First-principles data

Q: What does DFT-r2SCAN give for a (001) slab of Ir4TaSb (space group I4/mmm, no. 139)?
A: The surface energy is 0.17 J m-2.

Q: What does DFT-r2SCAN give for a (11-20) slab of Sr3NaSbO6 (space group R-3c, no. 167)?
A: The surface energy is 1.02 J m-2.

Task: estimate the r²SCAN+rVV10 result for a (11-20) slab of CdMg4S5 (space group P63/mmc, no. 194).
Answer: surface energy 0.94 J m-2

Task: estimate the r²SCAN+rVV10 result for the (001) surface of CsIr4GaAl2Ge (space group P4/nmm).
Answer: surface energy 0.14 J m-2

Q: What does r²SCAN+rVV10 give for a (100) slab of ReCo3Ag4Te16 (space group P-1, no. 2)?
A: The surface energy is 0.51 J m-2.

Task: estimate the DFT-r2SCAN result for a (10-11) slab of AlScN2 (space group P3m1, no. 156) (remark: may be polar).
Answer: surface energy 2.12 J m-2

Task: estimate the DFT-r2SCAN result for a (10-10) slab of SnPt2Y (space group P63/mmc, no. 194).
Answer: surface energy 1.43 J m-2

Q: What does DFT-r2SCAN give for a (0001) slab of RhAl3O6 (space group R3, no. 146)?
A: The surface energy is 1.76 J m-2.

Q: What does r²SCAN+rVV10 give for a (110) slab of D022 Al3V?
A: The surface energy is 2.17 J m-2.

Q: What does DFT-PBEsol give for a (0001) slab of Nb3K2Se6 (space group P63/mcm, no. 193)?
A: The surface energy is 0.31 J m-2.

Q: What does DFT-r2SCAN give for a (102) slab of AgRb2SbO4 (space group P4/mmm, no. 123)?
A: The surface energy is 0.62 J m-2.

Q: What does r²SCAN+rVV10 give for a (102) slab of As4S3 (space group Pnma, no. 62)?
A: The surface energy is 0.16 J m-2.